Calculated properties

| Formula | Symmetry | Case | Method | Result |
|---|---|---|---|---|
| Pb9O4Br10 | P4/n | (100) surface plane, top layer Br, then Br and Pb, from the bulk band edges | r²SCAN+rVV10 | VBM depth below vacuum 6.35 eV |
| CaGeO3 wollastonite | P-1 | Cl replacing O, site 2i at 0.23 0.64 0.54 | r²SCAN with HSE06 band edges | trap level E_t − E_v (-/+) 3.63 eV; trap depth E_c − E_t (-/+) 1.79 eV |
| Ba5Sr4 | I4/mmm | (100) surface, ending in 2 Ba over Sr | r2SCAN meta-GGA | change in distance of the outermost Ba atoms from the slab midplane on relaxation 0.09 angstrom |
| TiSn7O16 | Immm | (100) surface plane, top layer 4 O, then TiSn7O8, from the bulk band edges | HSE06 hybrid DFT | electron affinity (EA) 5.66 eV |
| ScxTa1−xCoGe (x = 0.5) | Pnma | statistically disordered mixed crystal | r2SCAN meta-GGA | volume per atom 14.6 Å³ per atom |
| MnFeGe | P-3m1 | neutral Ge vacancy defect, Ge-rich | r2SCAN meta-GGA | formation enthalpy 1.79 eV |
| rutile SnO2 | P42/mnm | Ti–vacancy pair moving on the Sn sublattice, 4- charge state | HSE06 hybrid DFT | migration energy along [0 0 1] 3.27 eV; energy of the highest saddle point for an impurity jump 2.40 eV |
| Bi2PdO4 | P4/ncc | (111) surface, ending in half a plane of Bi over O, O, BiPdO, O, half a plane of Bi and O, from the bulk band edges | r2SCAN meta-GGA | electron affinity (EA) 3.37 eV |
| InGaZnO4 | P2/m | Mg on Zn's site next to N on O's site, an ordered alloy | r2SCAN meta-GGA | relative energy of the most stable configuration found at 3.79 Å separation (q = -1, closest pair set to zero) -0.09 eV; relative energy of the most stable configuration found at 3.85 Å separation (q = -1, closest pair set to zero) -0.10 eV; relative energy of the most stable configuration found at 4.04 Å separation (q = -1, closest pair set to zero) -0.11 eV; relative energy of the most stable configuration found at 5.02 Å separation (q = -1, closest pair set to zero) -0.10 eV |
| Sn3Ge | P-4m2 | neutral Ge vacancy defect, Ge-rich | r2SCAN meta-GGA | formation energy without structural relaxation 2.29 eV |
| Sc4Se3S | Cmmm | - | r2SCAN meta-GGA | minimum Sc–S interatomic distance 2.54 angstrom; minimum Sc–Se interatomic distance 2.71 angstrom |
| 4H-SiC | P63mc | pair made of F replacing C and Ga replacing Si | r2SCAN meta-GGA | association energy ((F_C-Ga_Si)²⁺ from F_C³⁺ + Ga_Si⁻, energy cost of separating the pair) 2.27 eV; association energy ((F_C-Ga_Si)⁰ from F_C⁺ + Ga_Si⁻, energy cost of separating the pair) 1.33 eV |